Computed values

1. the reaction ScBr* → Sc* + Br* on Sc/Si-terminated ScSi(010) (axes c < a < b): optB88-vdW//rev-vdW-DF2 (remark: this method puts whole depositions too far uphill) reaction energy with each species adsorbed separately 0.48 eV
2. clean GaAs(110) surface, reaction Ga(CH3)3(g) → Ga(CH3)2* + CH3* (dissociative adsorption; Ga(CH3)2 goes to the N atom and CH3 to the Ga atom) at two bonded surface atoms (bare Ga and bare N), 1.35 nm² cell: r2SCAN+rVV10 (remark: not checked against measurements; the adsorbed state is at another site) binding energy before reaction (negative if bound) -0.97 eV
3. a-InGaZnO (In:Ga:Zn = 3:1:1), In atom (neighbours O at 2.09, 2.26, 2.27, 2.29, 2.31 and 2.34 Å; nearest metal Ga at 3.08 Å; 3.84 Å from the defect) at an O vacancy (charge +2; the missing O was bonded to 2 In and 1 Ga; nearest metals Ga at 1.8 Å, In at 2.0 Å, In at 2.5 Å, In at 3.4 Å and Zn at 3.5 Å): LAK on r2SCAN geometries (remark: such values missed their lab check, which had only other elements; a learned potential made the glass; includes a lasting rearrangement of the glass; the sign means little, as η is near 1) ¹¹⁵In quadrupolar coupling constant C_Q 167 MHz, EFG asymmetry parameter η 0.93
4. amorphous In-Ga-Zn oxide (In:Ga:Zn = 5:1:3), O atom (bonded to 3 In; 3.60 Å from the defect) at an O vacancy (charge 0; the missing O was bonded to 2 In, 1 Ga and 1 Zn; nearest metals In at 1.7 Å, In at 1.9 Å, Zn at 2.6 Å, Ga at 3.2 Å and Ga at 3.3 Å): r2SCAN meta-GGA (remark: such values missed their lab check; a learned potential made the glass) electric quadrupole coupling constant C_Q of the O-17 nucleus 5.12 MHz, EFG asymmetry parameter η 0.28
5. amorphous Si₂N₂O with one added Zn atom, charge +1, Fermi level at mid-gap, mean over cells' lowest sites: r2SCAN meta-GGA (remark: not checked against measurements; a learned potential made the glass; the guest binds to a flaw of the glass in some cells) insertion energy relative to bulk Zn 2.02 eV, E_sol vs. isolated Zn atom 0.54 eV
6. zinc-blende CdTe [F-43m], Cl on Te's site: HSE06 hybrid DFT (remark: this method missed its lab check) q_max (stable charge states) 1 e, lowest stable net charge 0.00 e
7. Cl₂ + SiH₂(GeH₃)₂ reaction yielding SiH₂Cl(GeH₃) + GeH₃Cl in water, undissociated molecules at 1 mol/L in pure water, no explicit solvent: ωB97M-V/C-PCM//B3LYP-D4 (remark: checked against only a few measurements) G(products) − G(reactants) at 25 °C -320.5 kJ mol⁻¹
8. bare Co(0001) slab, surface Co atom (bonded to 9 Co, and to O and C of the adsorbate; level with the adsorbate-free surface's top heavy atom; one of 2 alike) beside the adsorbed product of the step Mo(CO)6 → Mo(CO)5* + CO*, coverage 1.19 per nm²: r2SCAN on r2SCAN+rVV10 geometries (remark: the product may have lower forms) Bader effective charge of cobalt in the ground state 0.17 e, Bader charge on Co in the core-hole state, including the charge of the hole 0.05 e, spin magnetic moment localised on the cobalt site in the ground state (GS) 1.73 μB, m_spin at the Co site (core hole present) 0.47 μB
9. α-cristobalite SiO₂(101) surface with 4.9 single silanol groups per nm², Cl atom (in Cl3HSW; bonded to W; accepting 2 H bonds from O; one of 3 alike) of the adsorbed product of the step O-WCl4* + H2S → O-WCl3(SH)* + HCl (earlier: WCl5 binds at O-H and loses Cl as HCl), coverage 0.61 per nm²: PBEsol ΔSCF on r2SCAN+rVV10 geometries (remark: its lab check passed, but had no case like this; the product may have lower forms) binding energy E_b of the chlorine 2p3/2 level with respect to the vacuum level of the surface without adsorbates (calibrated to one measured line) 205.18 eV
10. acetic acid adsorbed on bare Ag(111), coverage 0.87 per nm², intact: r2SCAN+rVV10 surface deformation energy 0.01 eV, deformation energy of the adsorbate 0.03 eV, adsorbate-slab interaction energy, excluding deformation energies -0.57 eV, nonlocal dispersion contribution to the adsorption energy -0.23 eV
11. single O atom inserted into amorphous W₄N, mean over cells: r2SCAN meta-GGA (remark: not checked against measurements; a site's energy may be too low, if the glass itself settled; a most stable site has a host atom moved to another place, and a lower one may have been missed; the glass itself settled at a site, which makes this unsure; a cell of the glass isn't fully settled; the settled glass's own saddles weren't calculated, which makes the barrier unsure; the search's rougher settings may have chosen the wrong site or path; a learned potential made the glass) zero-point energy correction to the activation energy for diffusion -0.02 eV
12. Al(CH3CH(CH2)CH3)Cl2 adsorbed on Al-terminated Ni2Al3(10-11): RPBE//rev-vdW-DF2 (remark: the same calculation in rev-vdW-DF2 missed its lab check) binding energy to the surface (negative if bound) -1.48 eV, E_f (vs. Al(s), CH₄(g), HCl(g), H₂(g)) -0.42 eV